At the DFT (r2SCAN) level, the (110) surface of Ag2Al2Se3S in C2, No. 5 (outermost layer S, subsurface Al and, on the other side, outermost layer Ag, subsurface Se) shows a mean surface energy of 0.44 J/m², a filled surface states above valence top of 0.18 eV and a mean tensile surface stress averaged over directions of -0.1 N/m.